* Ge(111), with one H on each top Ge atom, reaction Ge-H* + ZnEt2 → Ge-ZnEt* + C2H6 (ligand exchange on a hydrogen-ended surface), 1.25 nm² surface cell: r2SCAN+rVV10 ZPE(TS) − ZPE(adsorbed state) -0.02 eV, ΔZPE of the transition state relative to the separated reactants -0.01 eV, zero-point energy correction to the adsorption energy before reaction 0.01 eV, change in zero-point energy from the separated reactants to the separated products 0.11 eV
* OH-terminated α-Al₂O₃(0001) with 15.3 bridging OH nm⁻², band of the antisymmetric Hf-O stretch of O bonded to two Al and Hf (mixed with the Al-O stretch of O bonded to two Al and Hf; one mode per cell) at the reacting site after the step O-H* + O-Hf(OH)3* → (O)2Hf(OH)2* + H2O (earlier: HfCl4 binds at O-H and loses Cl as HCl, then H2O replaces the grafted group's Cl with OH, releasing HCl (three times)), cell area 1.4 nm²: PBEsol (remark: the product may have lower forms) average interatomic distance in the bonds that stretch 1.972 Å
* Mo(110)/wz-Al₀.₆₇Sc₀.₃₃N(0001)/Mo(110) heterostructure under short-circuit conditions, 8 cation planes thick, ordered alloy with zigzag chains of the rarer cation, bcc Mo strained to fit the film, single domain, with Ti in place of the metal of the electrode's first plane at its top interface: PBEsol on r2SCAN+rVV10 geometries (remark: not checked against measurements; an interface reacted) change in mean electron barrier of both interfaces on polarization reversal (P_up − P_down) -0.05 eV
* H₃PO₄-induced splitting of SiF₃-NHBH₂ (SiBN model cluster) at its Si–N bond under aqueous conditions, associative pathway, 3 additional explicit waters, etchant concentration 1 mol/L: PBE0-D3(BJ)/SMD//B3LYP-D4 (remark: this method missed its lab check; the change with temperature is unreliable; ωB97M-V's Si-N barriers are far below those from measured etch rates) log10 of the pseudo-first-order Eyring rate constant per bond in s⁻¹ at 80 °C and 1 mol/L etchant 2.8, log10 of the pseudo-first-order Eyring rate constant per bond in s⁻¹ at 160 °C and 1 mol/L etchant 2.8
* dangling bond of N3≡Ga• type near the Al₀.₂₅Ga₀.₇₅N(0001)/Al₂O₃ interface, 0.9 Å into the Al0.25Ga0.75N from interface 1, the Ga face, (0001), of Al0.25Ga0.75N against Al2O3, total charge 0, reaction: Ga-H + NH3 → Ga-NH2 + H2: HSE06 + transition-state theory with a kT/h prefactor (remark: one path at one site in one model; an end point may not be fully relaxed; the path dips below its start; not checked against measurements) log10 of the ZPE-corrected forward rate constant in s⁻¹ at 125 °C 6.2, log10 of the ZPE-corrected forward rate constant in s⁻¹ at 400 °C 9.1
* SiHCl₃ adsorbed at the bare (110) facet of InP, undissociated, 0.68 molecules/nm²: r2SCAN+rVV10 (remark: at best metastable, as a reacted form is lower in r2SCAN+rVV10) shortest adsorbate–surface Cl–In distance 2.72 Å, shortest adsorbate–surface Si–P distance 2.31 Å, largest change in Si-Cl bond length on adsorption 0.201 Å, largest change in Si-H bond length on adsorption 0.029 Å
* surface reaction HCOOH* → CHOH* + O* over Ru(0001) at a chd coverage of 1.9 per nm², 1.59 nm² cell, chd: 1,3-cyclohexadiene: harmonic transition-state theory on RPBE//rev-vdW-DF2 (remark: any barrier to entering the layer is left out) log10 of the reactive sticking coefficient at 300 °C, neglecting site blocking by the layer -13.4
* zinc-blende Si₀.₅Ge₀.₅ (space group F4̄3m), point defect Nb_{Si}, an ordered alloy, charge 0, spin 1/2, about D2d symmetry, nucleus: Si with 4 Ge at 2.40 Å, 3.95 Å from the atom with the most spin, mean of 4 alike: HSE06 (remark: the isotropic part lacks core polarization) ²⁹Si principal hyperfine coupling constant (smallest in magnitude) -0.93 MHz, intermediate-magnitude principal value of the ²⁹Si hyperfine tensor -1.89 MHz, silicon-29 hyperfine interaction along the principal axis of strongest coupling -1.93 MHz